Calculated properties

- intermetallic AgCu2 (#139): GGA-PBEsol near-Fermi-level density of states (DOS, window half-width ≈ 0.2 eV) 0.289 states/eV per atom, mean Fermi speed 10.35 10⁵ m/s
- SrCa4Ag2 (P21/m), (100) surface, 7.7 Å film: r²SCAN near-Fermi-level density of states (DOS, window half-width ≈ 0.2 eV) 0.749 states/eV per atom
- intermetallic V2Ni13 (#2), (010) facet, slab thickness = 11.4 Å: r²SCAN near-Fermi-level density of states (DOS, window half-width ≈ 0.2 eV) 1.341 states/eV per atom
- Fe3As (Pm-3m): HSEsol near-Fermi-level density of states (DOS, window half-width ≈ 0.2 eV) 0.213 states/eV per atom, spin polarization near the Fermi level 7.32 %, largest local spin magnetic moment μ_spin 2.993 Bohr magnetons
- TiNbRu2 (P4/mmm), (110) surface, 8.6 Å film: GAM (remark: doubtful) near-Fermi-level density of states (DOS, window half-width ≈ 0.2 eV) 0.808 states/eV per atom
- MgHf2Ni2 (P4/mbm): rMS-RPBEl near-Fermi-level density of states (DOS, window half-width ≈ 0.2 eV) 0.679 states/eV per atom
- intermetallic FeCoPt (#187), (11-20) facet, slab thickness = 4.1 Å: r²SCAN near-Fermi-level density of states (DOS, window half-width ≈ 0.2 eV) 0.779 states/eV per atom, spin polarization near the Fermi level -63.30 %, largest local spin magnetic moment μ_spin 3.203 Bohr magnetons
- intermetallic MnFeAl (#129), (100) facet, slab thickness = 5.6 Å: GGA-PBEsol near-Fermi-level density of states (DOS, window half-width ≈ 0.2 eV) 0.941 states/eV per atom, spin polarization near the Fermi level -7.16 %, largest local spin magnetic moment μ_spin 3.178 Bohr magnetons
- Nb4N5 (I4/m), (110) surface, 4.8 Å film: r²SCAN near-Fermi-level density of states (DOS, window half-width ≈ 0.2 eV) 0.327 states/eV per atom
- intermetallic Ta3WMo2, (100)-cut slab, roughly 9 angstroms thick, using the ordered phase's crystallographic axes: GGA-PBEsol near-Fermi-level density of states (DOS, window half-width ≈ 0.2 eV) 0.881 states/eV per atom
- CrAl (Imma): TASK near-Fermi-level density of states (DOS, window half-width ≈ 0.2 eV) 0.740 states/eV per atom, mean Fermi speed 3.103 10⁵ m/s
- intermetallic Ti4W (#11), (001) facet, slab thickness = 20.7 Å: GGA-PBEsol near-Fermi-level density of states (DOS, window half-width ≈ 0.2 eV) 1.597 states/eV per atom
- HfTi2Se (hafnium titanium selenide) (#63), (010) facet, slab thickness = 14.6 Å: GGA-PBEsol near-Fermi-level density of states (DOS, window half-width ≈ 0.2 eV) 0.994 states/eV per atom
- intermetallic HfZrCoNi (#38): HSE near-Fermi-level density of states (DOS, window half-width ≈ 0.2 eV) 0.659 states/eV per atom, mean Fermi speed 3.433 10⁵ m/s
- Ta5Te2 (tantalum telluride) (#139), two-dimensional (2D) nanosheet, 2L: rVV10 near-Fermi-level density of states (DOS, window half-width ≈ 0.2 eV) 0.660 states/eV per atom
- La2AuZnSi2 (P-6m2): GGA-PBEsol near-Fermi-level density of states (DOS, window half-width ≈ 0.2 eV) 0.896 states/eV per atom, shear modulus (VRH average) 45.19 GPa, Young's modulus (Voigt–Reuss–Hill average) 115.9 GPa, elastic stiffness constant C11 167.7 GPa, elastic stiffness constant C12 63.25 GPa, elastic stiffness constant C13 64.07 GPa
- intermetallic PdIn2 (#70), (010) facet, slab thickness = 4.9 Å: GGA-PBEsol near-Fermi-level density of states (DOS, window half-width ≈ 0.2 eV) 0.595 states/eV per atom
- Y3PS2 (P-3m1), (10-10) surface, 13.5 Å film: r²SCAN near-Fermi-level density of states (DOS, window half-width ≈ 0.2 eV) 0.365 states/eV per atom
- intermetallic ZnIn8 (#139), (101) facet, slab thickness = 8.2 Å: GGA-PBEsol (remark: doubtful) near-Fermi-level density of states (DOS, window half-width ≈ 0.2 eV) 0.418 states/eV per atom
- intermetallic IrRhZnSn, (110)-cut slab, thickness ≈ 9 Å: GGA-PBEsol near-Fermi-level density of states (DOS, window half-width ≈ 0.2 eV) 0.560 states/eV per atom
- Nb5Te (niobium telluride) (#65), (010) facet, slab thickness = 20.6 Å: r2SCAN+SOC near-Fermi-level density of states (DOS, window half-width ≈ 0.2 eV) 0.818 states/eV per atom
- intermetallic Ca2Pd6Sn (#164): r²SCAN near-Fermi-level density of states (DOS, window half-width ≈ 0.2 eV) 0.355 states/eV per atom
- Zr4TaN4 (zirconium tantalum nitride) (#87), (001) facet, slab thickness = 4.6 Å: GGA-PBEsol near-Fermi-level density of states (DOS, window half-width ≈ 0.2 eV) 0.473 states/eV per atom
- Ta3Mo2 (I4/mmm), (110) surface, 4.5 Å film: GGA-PBEsol (remark: doubtful) near-Fermi-level density of states (DOS, window half-width ≈ 0.2 eV) 1.194 states/eV per atom